Simulation summary

C2 N1 O2 Sc6 (space group P-3m1), spin-orbit: if heavy
functional: r²SCAN
ρ(300 K) for 8 nm × 8 nm wire (r2SCAN, SOC-corrected where applicable): 35.9 μΩ·cm

ZrGeSi (space group Cmcm), spin-orbit: if heavy
functional: r²SCAN
ρ(300 K) for 8 nm × 8 nm wire (r2SCAN, SOC-corrected where applicable): 42.4 μΩ·cm

Be1 Ge1 Ti1 (space group P6<sub>3</sub>/mmc), spin-orbit: if heavy
functional: r²SCAN
ρ(300 K) for 8 nm × 8 nm wire (r2SCAN, SOC-corrected where applicable): 44.1 μΩ·cm

Mo6 Ti1 V2 (space group P-31m), spin-orbit: if heavy
functional: r²SCAN
ρ(300 K) for 8 nm × 8 nm wire (r2SCAN, SOC-corrected where applicable): 13.2 μΩ·cm

Ge4 Si3 Ti9 (space group I-42m), spin-orbit: if heavy
functional: r²SCAN
ρ(300 K) for 8 nm × 8 nm wire (r2SCAN, SOC-corrected where applicable): 42.5 μΩ·cm

ScVC2 (space group P-6m2)
functional: r²SCAN
ρ(300 K) for 8 nm × 8 nm wire (r2SCAN, SOC-corrected where applicable): 22.4 μΩ·cm
electron Drude lifetime τ<sub>D</sub> at T = 300 K from r2SCAN, with spin–orbit correction if any: 17.9 fs
Ziman resistivity ρ<sub>e</sub>-ph at T = 77 K (r²SCAN plus SOC correction, if any): 0.48 μΩ·cm
plasma frequency ω<sub>p</sub> (r²SCAN, with any spin-orbit correction): 4.46 eV
temperature coefficient of the phonon-limited resistivity at 300 K: 0.530 % per K
ratio of worst-direction to best-direction resistivity in r2SCAN, after any SOC correction: 1.95

Ba1 In1 O1 (space group Pmma), spin-orbit: if heavy
functional: r²SCAN
ρ(300 K) for 8 nm × 8 nm wire (r2SCAN, SOC-corrected where applicable): 37.7 μΩ·cm

Ca1 Li1 Mg4 Pd1 (space group Cmcm), spin-orbit: if heavy
functional: r²SCAN
ρ(300 K) for 8 nm × 8 nm wire (r2SCAN, SOC-corrected where applicable): 23.9 μΩ·cm

Ba1 Ga4 (space group I4/mmm), spin-orbit: if heavy
functional: r²SCAN
ρ(300 K) for 8 nm × 8 nm wire (r2SCAN, SOC-corrected where applicable): 41.2 μΩ·cm

ReB2-type RuB<sub>2</sub> (space group P6<sub>3</sub>/mmc), spin-orbit: if heavy
functional: r²SCAN
ρ(300 K) for 8 nm × 8 nm wire (r2SCAN, SOC-corrected where applicable): 19.5 μΩ·cm

Na11Ca2Sc2As3 (space group P-3m1), spin-orbit: if heavy
functional: r²SCAN
ρ(300 K) for 8 nm × 8 nm wire (r2SCAN, SOC-corrected where applicable): 17.2 μΩ·cm

Sr9O7 (space group P-6m2), spin-orbit: if heavy
functional: r²SCAN
ρ(300 K) for 8 nm × 8 nm wire (r2SCAN, SOC-corrected where applicable): 83.4 μΩ·cm

CaCo2Si2 (space group I4/mmm), spin-orbit: if heavy
functional: r²SCAN
ρ(300 K) for 8 nm × 8 nm wire (r2SCAN, SOC-corrected where applicable): 21.3 μΩ·cm

hcp Ag
functional: r²SCAN
ρ(300 K) for 8 nm × 8 nm wire (r2SCAN, SOC-corrected where applicable): 9.5 μΩ·cm
τ<sub>Drude</sub>(300 K): 29.3 fs
Ziman resistivity ρ<sub>e</sub>-ph at T = 77 K (r²SCAN plus SOC correction, if any): 0.38 μΩ·cm
ħω_p (r²SCAN): 9.25 eV
(1/ρ)(dρ/dT) of the phonon-limited resistivity at 300 K in r2SCAN with any SOC correction: 0.347 % per K
ratio of worst-direction to best-direction resistivity in r2SCAN, after any SOC correction: 1.01
experiment: Ag (Fm-3m): plasma energy 9.2 eV (optical constants)

Ge5 Si2 Ti9 (space group I-42m), spin-orbit: if heavy
functional: r²SCAN
ρ(300 K) for 8 nm × 8 nm wire (r2SCAN, SOC-corrected where applicable): 40.8 μΩ·cm

In1 N2 Y3 (space group P6<sub>3</sub>/mmc), spin-orbit: if heavy
functional: r²SCAN
ρ(300 K) for 8 nm × 8 nm wire (r2SCAN, SOC-corrected where applicable): 34.6 μΩ·cm

Mg2 Rh1 Si2 (space group C2/m)
functional: r²SCAN
ρ(300 K) for 8 nm × 8 nm wire (r2SCAN, SOC-corrected where applicable): 24.4 μΩ·cm
electron Drude lifetime τ<sub>D</sub> at T = 300 K from r2SCAN, with spin–orbit correction if any: 13.6 fs
Ziman resistivity ρ<sub>e</sub>-ph at T = 77 K (r²SCAN plus SOC correction, if any): 2.77 μΩ·cm
plasma frequency ω<sub>p</sub> (r²SCAN, with any spin-orbit correction): 4.06 eV
(1/ρ)(dρ/dT) of the phonon-limited resistivity at 300 K in r2SCAN with any SOC correction: 0.388 % per K
ratio of worst-direction to best-direction resistivity in r2SCAN, after any SOC correction: 2.78

Ge1 Se2 Y3 (space group Immm), spin-orbit: if heavy
functional: r²SCAN
ρ(300 K) for 8 nm × 8 nm wire (r2SCAN, SOC-corrected where applicable): 33.0 μΩ·cm

Ca2 F1 Ga2 N2 Na1 (space group I4/mmm), spin-orbit: if heavy
functional: r²SCAN
ρ(300 K) for 8 nm × 8 nm wire (r2SCAN, SOC-corrected where applicable): 21.7 μΩ·cm

La2GaGe2 (space group C2/m)
functional: r²SCAN
ρ(300 K) for 8 nm × 8 nm wire (r2SCAN, SOC-corrected where applicable): 144.3 μΩ·cm
electron Drude lifetime τ<sub>D</sub> at T = 300 K from r2SCAN, with spin–orbit correction if any: 17.0 fs
Ziman resistivity ρ<sub>e</sub>-ph at T = 77 K (r²SCAN plus SOC correction, if any): 15.55 μΩ·cm
plasma frequency ω<sub>p</sub> (r²SCAN, with any spin-orbit correction): 1.85 eV
(1/ρ)(dρ/dT) of the phonon-limited resistivity at 300 K in r2SCAN with any SOC correction: 0.351 % per K
electrical resistivity anisotropy ratio (max/min): 1.81

C2 La2 Y1 (space group P-3m1), spin-orbit: if heavy
functional: r²SCAN
ρ(300 K) for 8 nm × 8 nm wire (r2SCAN, SOC-corrected where applicable): 75.6 μΩ·cm

Li1 Pd2 Ru9 (space group P-6m2), spin-orbit: if heavy
functional: r²SCAN
ρ(300 K) for 8 nm × 8 nm wire (r2SCAN, SOC-corrected where applicable): 13.8 μΩ·cm

MgSc2ZrN4 (space group P4/mmm), spin-orbit: if heavy
functional: r²SCAN
ρ(300 K) for 8 nm × 8 nm wire (r2SCAN, SOC-corrected where applicable): 150.2 μΩ·cm

Sc2CdZn (space group Fm-3m), spin-orbit: if heavy
functional: r²SCAN
ρ(300 K) for 8 nm × 8 nm wire (r2SCAN, SOC-corrected where applicable): 29.9 μΩ·cm

Ag1 Al3 Na1 Si1 (space group P4/nmm), spin-orbit: if heavy
functional: r²SCAN
ρ(300 K) for 8 nm × 8 nm wire (r2SCAN, SOC-corrected where applicable): 29.1 μΩ·cm

Zr<sub>2</sub>BS MAX phase, spin-orbit: if heavy
functional: r²SCAN
ρ(300 K) for 8 nm × 8 nm wire (r2SCAN, SOC-corrected where applicable): 29.9 μΩ·cm

Al3 Ni1 Sr1 (space group I4mm), spin-orbit: if heavy
functional: r²SCAN
ρ(300 K) for 8 nm × 8 nm wire (r2SCAN, SOC-corrected where applicable): 28.2 μΩ·cm

Be2 Nb3 Si2 (space group Immm), spin-orbit: if heavy
functional: r²SCAN
ρ(300 K) for 8 nm × 8 nm wire (r2SCAN, SOC-corrected where applicable): 33.8 μΩ·cm

Mg4 N1 Sc2 (space group P-3m1), spin-orbit: if heavy
functional: r²SCAN
ρ(300 K) for 8 nm × 8 nm wire (r2SCAN, SOC-corrected where applicable): 21.5 μΩ·cm
ρ<sub>ph</sub>(300 K) × density: 35.6 μΩ cm g/cm³

Al1 S3 Y4 (space group Pm-3m), spin-orbit: if heavy
functional: r²SCAN
ρ(300 K) for 8 nm × 8 nm wire (r2SCAN, SOC-corrected where applicable): 41.7 μΩ·cm

As1 Sc4 Se3 (space group R-3m), spin-orbit: if heavy
functional: r²SCAN
ρ(300 K) for 8 nm × 8 nm wire (r2SCAN, SOC-corrected where applicable): 54.5 μΩ·cm

Cu1 S1 Se1 (space group P2<sub>1</sub>3), spin-orbit: if heavy
functional: r²SCAN
ρ(300 K) for 8 nm × 8 nm wire (r2SCAN, SOC-corrected where applicable): 59.1 μΩ·cm